DFT results

| crystal | space group | method | result |
|---|---|---|---|
| NiCu | Pnma | r2SCAN | average net Bader charge per Ni atom -0.02 e; average net Bader charge per Cu atom 0.02 e |
| MgHfNiIr | F-43m | r2SCAN | average net Bader charge per Mg atom 1.60 e; average net Bader charge per Hf atom 1.65 e; average net Bader charge per Ni atom -0.86 e; average net Bader charge per Ir atom -2.39 e |
| Ag2 Mg3 | I4/mmm | r2SCAN | average net Bader charge per Mg atom 1.38 e; average net Bader charge per Ag atom -2.07 e |
| Ga2 In5 Sn1 | P-1 | r2SCAN | average net Bader charge per In atom 0.11 e; average net Bader charge per Ga atom -0.21 e; average net Bader charge per Sn atom -0.13 e |
| Cs2HgZn2Se4 | C2/m | r2SCAN+rVV10 | average net Bader charge per Cs atom 0.78 e; average net Bader charge per Hg atom 0.49 e; average net Bader charge per Zn atom 0.80 e; average net Bader charge per Se atom -0.91 e |
| ordered Hf₀.₂₅Ti₀.₇₅N | Pm-3m | r2SCAN | average net Bader charge per Hf atom 2.18 e; average net Bader charge per Ti atom 1.79 e; average net Bader charge per N atom -1.89 e |
| C₁₉H₁₆N₂O₂S | P-1 | r2SCAN+rVV10 | average net Bader charge per C atom 0.20 e; average net Bader charge per H atom 0.06 e; average net Bader charge per O atom -1.18 e; average net Bader charge per N atom -1.26 e; average net Bader charge per S atom 0.20 e |
| Bi2 Na8 Te1 | Immm | r2SCAN+rVV10 | average net Bader charge per Na atom 0.78 e; average net Bader charge per Bi atom -2.27 e; average net Bader charge per Te atom -1.74 e |